a shorted capacitor of polar (Pca21) Hf0.5Zr0.5O2 (111) between Ru(0001) electrodes, 6 cation planes thick, ordered alloy, hcp Ru strained to fit the film, abrupt single-domain model, polarization counted from cubic fluorite, with Nb in place of the metal of the electrode's first plane at its top interface, polarized toward the top interface
functional: TASK on r2SCAN+rVV10 geometries
remark: not checked against measurements; the film became distorted at an interface
shift of the top interface's electron barrier from the unmodified interface's: -0.91 eV